Computed values

- diamond cubic elemental silicon, pair made of Pt on a lattice site and Al on a lattice site (Pt<sub>Si</sub>–Al<sub>Si</sub>), charge 0, spin 1/2, about C1 symmetry, nucleus: Pt with 3 Si at 2.34 to 2.35 Å and 1 Al at 2.44 Å, part of the defect, 2.35 Å from the atom with the most spin: HSE06 (remark: transition-metal guests' couplings missed their lab check; much of the isotropic part may be the PAW potential's error; the orbital term is left out, and may be large) principal ¹⁹⁵Pt hyperfine value (smallest in size) 208 MHz, principal ¹⁹⁵Pt hyperfine value (middle in size) -570 MHz, principal ¹⁹⁵Pt hyperfine value (largest in size) -636 MHz, core-polarization part of the isotropic ¹⁹⁵Pt hyperfine coupling -70.5 MHz